First-principles data

- the gas-phase dissociative ionization e⁻ + MoO2I2 → MoOI2⁺ + O + 2 e⁻: r2SCAN-D4//ωB97X-D3(BJ) (remark: not checked against measurements) thermochemical threshold energy at 0 K 14.72 eV
- gaseous AlHPh⁻, singlet, anion of: hydrido(phenyl)aluminium: ωB97X-D3(BJ) zero-point energy 2.593 eV
- reaction NiCp(NO)* → Ni(NO)* + (Cp)* on Al/Ni-terminated NiAl(110): rev-vdW-DF2 Ni-C distance in the transition state (breaking bond) 2.85 Å, magnitude of the transition state's imaginary frequency (rigid slab) 75 cm-1, net Bader charge on the adsorbate in the transition state -2.33 e, zero-point correction to the forward barrier -0.10 eV
- gaseous Ga(NH2), name: amidogallium: B2GP-PLYP-D3(BJ)//ωB97X-D3(BJ) vertical ionization energy 9.06 eV
- tetragonal BaTiO3 (P4mm), Mo on Ba's site: r2SCAN with HSE06 band edges (remark: the perfect host is probably unstable at 0 K; less sure for a partly filled d or f shell; a charge may not be stable; the host's gap is unsure) transition level above valence band (+4/+3) 1.91 eV, transition level below conduction band (+4/+3) 1.40 eV, transition level above valence band (+3/+2) 2.00 eV, transition level below conduction band (+3/+2) 1.31 eV
- gas-phase reaction WF6 + SiH(OSiH3)3 → WHF5 + SiF(OSiH3)3, second reactant: a molecular model of a hydride; surface modeled: silica: r2SCAN-D4//ωB97X-D3(BJ) (remark: not checked against measurements) reaction enthalpy at 298 K 26.4 kJ/mol
- monoclinic HfO$_{2}$, point defect Au$_{i}$, net charge +2, spin state S = 1/2, defect symmetry ~Ci: PBEsol on HSE06 geometries (remark: this charge is never the stable one) net spin on all the Au atoms 0.42 electrons, net spin on all the Hf atoms 0.00 electrons, net spin on all the O atoms 0.59 electrons
- amorphous SiO2 with 4.1 OH per nm², band of the rock of CH2 bonded to C and Si (the higher in wavenumber of 2 such; one mode per cell) at the reacting site after the step O-H* + Si(nPr)(OMe)3 → O-Si(nPr)(OMe)2* + MeOH, 1.5 nm² cell: DFT-PBEsol (remark: such values missed their lab check in r2SCAN+rVV10; one small patch, and a learned potential made the glass; the product may have lower forms) harmonic wavenumber 794 cm-1
- Cl-passivated Si(001)-(2×1) with one P atom immediately below the reaction site, reaction H(g) + Cl* → HCl(g) (abstraction by a radical) at a surface Si atom, cell cross-section 2.36 nm² parallel to the surface: r2SCAN+rVV10 (remark: not checked against measurements) adsorption energy before reaction (negative if bound) -0.07 eV, reaction energy (from the separated reactants to the separated products) -1.26 eV, reaction energy (from the separated reactants to the adsorbed products, before desorption) -1.38 eV, desorption energy of the gaseous product 0.12 eV
- wurtzite AlN (P6$_{3}$mc, No. 186), point defect Sc$_{Al}$, defect charge q = 0, orientation-averaged: HSE06 (partly with r2SCAN force constants) + T-matrix and Boltzmann transport (remark: the same calculation in r2SCAN missed its lab check) lattice thermal conductivity at 300 K (1e17 defects/cm³) 340 W/(m K), lattice thermal conductivity at 300 K (1e18 defects/cm³) 335 W/(m K), lattice thermal conductivity at 300 K (1e19 defects/cm³) 304 W/(m K), lattice thermal conductivity at 300 K (1e20 defects/cm³) 200 W/(m K), lattice thermal conductivity at 300 K (1e21 defects/cm³) 84.6 W/(m K)
- Sr_Zn at the 180° domain wall parallel to (21-30) in hexagonal wurtzite ZnO, IDB* with kinks 2.5 u.c. apart, migration step = shift of the existing kinks, q = 0, A$_{wall}$ = 89 Å² per defect: r2SCAN+rVV10 shortest bond of Sr (at its best place at the wall) 2.31 Å, Bader charge of Sr (at its best place at the wall) 1.55 e, shortest bond of Sr (in its preferred domain) 2.31 Å, Bader charge of Sr (in its preferred domain) 1.55 e
- gas-phase dissociation SiH3(OSiMe3) → SiH2(OSiMe3) + H: CCSD(T)//ωB97X-D3(BJ) (remark: not checked against measurements) bond dissociation energy at 0 K 3.95 eV